Simulation summary

SiGe3O8 (space group C2), -1.6% biaxial strain in the (010) plane by PET-MAD-S 1.6 (machine-learned potential) => strain energy per atom 1.025 meV per atom, average of the two in-plane principal stresses (tension taken as positive) -0.724 GPa
ceria (cerium dioxide), biaxially strained by +0.5% in the (001) plane by PET-OMat-S+D3(BJ) (machine-learned potential) => strain energy per atom 0.771 meV per atom, average of the two in-plane principal stresses (tension taken as positive) 1.865 GPa
Sr2SnTiO6 (space group Fm-3m), under uniaxial strain of +2.4% in the [110] direction, other dimensions fixed by rigid-ion Morse (force field) => strain energy per atom 6.362 meV per atom, uniaxial normal stress (compression negative) 6.500 GPa
trigonal selenium (space group P3221), biaxially strained by +1% in the (0001) plane by LDA => strain energy per atom 0.210 meV per atom, average of the two in-plane principal stresses (tension taken as positive) 0.430 GPa
Ga2AlBP4 (space group Pm), -1.5% biaxial strain in the (001) plane by GFN1-xTB (tight binding) => strain energy per atom 4.630 meV per atom, average of the two in-plane principal stresses (tension taken as positive) -2.579 GPa
HfTi2VO8 (space group Cmmm), biaxially strained by -0.8% in the (010) plane by PET-OMat-S (machine-learned potential) => strain energy per atom 2.531 meV per atom, average of the two in-plane principal stresses (tension taken as positive) -4.684 GPa
cubic ruthenium(VIII) oxide, biaxially strained by -1.2% in the (111) plane by PET-MAD-S 1.6+D3(BJ) (machine-learned potential) => strain energy per atom 0.369 meV per atom, average of the two in-plane principal stresses (tension taken as positive) -0.299 GPa
SiO2 (space group P6222), +2.4% biaxial strain in the (10-10) plane, other dimensions held by PET-OMat-S (machine-learned potential) => strain energy per atom 15.30 meV per atom, average of the two in-plane principal stresses (tension taken as positive) 7.019 GPa
SnPtS2Se2 (space group P3m1), shear strain of +3.38% between the [11-20] and [0001] directions by PBE+D3(BJ) => strain energy per atom 1.223 meV per atom, shear component of the stress tensor 0.537 GPa
Al4P2AsSb (space group Pmm2), uniaxially strained by +2% along [010] by PBE+D3 => strain energy per atom 3.068 meV per atom, uniaxial normal stress (compression negative) 2.095 GPa
InAl4P5 (space group R3m), -2% uniaxial strain along [0001] by SevenNet-l3i5 (machine-learned potential) => strain energy per atom 3.745 meV per atom, uniaxial normal stress (compression negative) -2.726 GPa
Ti3Ta3C4Si2 (space group P3m1), biaxially strained by -1.6% in the (0001) plane by PET-OMat-S (machine-learned potential) => strain energy per atom 7.776 meV per atom, average of the two in-plane principal stresses (tension taken as positive) -6.393 GPa
Al2NP (space group P-4m2), biaxially strained by +2.4% in the (110) plane by r2SCAN => strain energy per atom 10.71 meV per atom, average of the two in-plane principal stresses (tension taken as positive) 4.673 GPa
Na4Mn4PAs3 (space group P4mm), biaxially strained by +0.8% in the (100) plane by SevenNet-l3i5 (machine-learned potential) => strain energy per atom 0.312 meV per atom, average of the two in-plane principal stresses (tension taken as positive) 0.346 GPa
FeNi3B4 (space group Cm), shear strain of +1.5% between the [010] and [001] directions by SevenNet-0 (machine-learned potential) => strain energy per atom 0.441 meV per atom, shear component of the stress tensor 1.176 GPa
zirconium(IV) sulfide (ZrS2), isolated sheet, uniaxial Δa/a0 = +4%, with a the shortest lattice vector by PET-MAD-S 1.6+D3(BJ) (machine-learned potential) => strain energy per atom 13.83 meV per atom, σ2D (uniaxial, tensile positive) 2.775 N/m
Ge2As2STe4 (space group R3m), -1% biaxial strain in the (0001) plane by LDA => strain energy per atom 1.767 meV per atom, average of the two in-plane principal stresses (tension taken as positive) -1.137 GPa
BaPbZr2O6 (space group Amm2), biaxially strained by -1% in the (100) plane by PBEsol => strain energy per atom 3.177 meV per atom, average of the two in-plane principal stresses (tension taken as positive) -3.283 GPa
MnFe3B4 (space group Pm), +2% biaxial strain in the (001) plane, other dimensions held by PET-OMat-S (machine-learned potential) => strain energy per atom 11.14 meV per atom, average of the two in-plane principal stresses (tension taken as positive) 10.60 GPa
GeSiO4 (space group Cmmm), biaxially strained by -1% in the (001) plane by PBEsol => strain energy per atom 2.745 meV per atom, average of the two in-plane principal stresses (tension taken as positive) -4.827 GPa
Sn2GeSi (space group R3m), +3.6% biaxial strain in the (0001) plane by PET-OMat-S (machine-learned potential) => strain energy per atom 24.16 meV per atom, average of the two in-plane principal stresses (tension taken as positive) 3.481 GPa
β-Ge3N4 (space group P63/m), +2.4% uniaxial strain along [1-100] by MACE-MPA-0+D3(BJ) (machine-learned potential) => strain energy per atom 3.628 meV per atom, uniaxial normal stress (compression negative) 4.251 GPa
rock-salt TiN (space group Fm-3m), +3% uniaxial strain along [001] by GFN1-xTB (tight binding) => strain energy per atom 7.041 meV per atom, uniaxial normal stress (compression negative) 7.148 GPa
Ni3In2Bi2 (space group C2/m), biaxially strained by +1.5% in the (100) plane by CHGNet 0.3.0 (machine-learned potential) => strain energy per atom 1.631 meV per atom, average of the two in-plane principal stresses (tension taken as positive) 0.794 GPa